Calculated properties

Q: What does DFT-LDA give for rhombohedral Co3Fe3Pt2 [No. 166]?
A: The magnetic moment is 1.78 μB/atom.

Q: What does DFT (PBEsol) give for FeMnO3 [P21/m] (at 8 GPa)?
A: The magnetic moment is 1.40 μB/atom.

Q: What does r2SCAN meta-GGA give for trigonal Co3Ni5Si4 [No. 156] (remark: doubtful)?
A: The magnetic moment is 0.27 μB/atom.

Q: What does HSE06 hybrid DFT give for rhombohedral BaF6Os [No. 148]?
A: The magnetic moment is 0.25 μB/atom.